DFT results

compound, space group, functional, bulk modulus [GPa], measured
thorium rhodium germanide (ThRh2Ge2), "I4/mmm, tetragonal", r2SCAN, 160, -
Ca1 Ge1 O5 Zr1, "P-1, triclinic", r2SCAN, 111, -
Sc2GeO5, C2/c, r²SCAN+rVV10, 157, -
bcc sodium, -, r2SCAN, 8, bulk modulus = 6.42 GPa